C5Si7 (space group P3m1), at 4.5 GPa
functional: r²SCAN+D3(BJ)
remark: doubtful: the k-mesh, or the interpolation on it, may be too coarse
near-Fermi-level density of states (DOS, window half-width ≈ 0.4 eV): 0.191 states/eV per atom

YScIn2N4 (space group No. 8)
functional: GGA-PBEsol
volume: 13 A^3/atom

tetragonal CuI
functional: LDA
wavenumber of the lowest-lying optical phonon at the Brillouin zone centre (negative if imaginary): 14.65 cm⁻¹

MoTe2, sheet, +0.5% biaxial strain in its plane
functional: LDA
strain-induced change in total energy: 0.592 meV per atom
average in-plane stress (tensile positive): 0.566 N/m

Li2ScBiS4 (space group No. 12)
functional: vdW-DF
calculated minimum direct energy gap: 1.952 eV

2H-SiGe
functional: r²SCAN
longitudinal wave velocity of the polycrystalline aggregate: 6.561 km/s
speed of sound (shear waves, polycrystal): 3.997 km/s
Debye temperature from elastic constants: 473.1 K

HfMoCN (space group P3m1)
functional: optB88-vdW
near-Fermi-level density of states (DOS, window half-width ≈ 0.2 eV): 0.369 states/eV per atom
average Fermi velocity: 3.814 10⁵ m/s

KLaZrNbO6 (space group No. 216)
functional: vdW-DF-C09
near-Fermi-level density of states (DOS, window half-width ≈ 0.2 eV): 0.248 states/eV per atom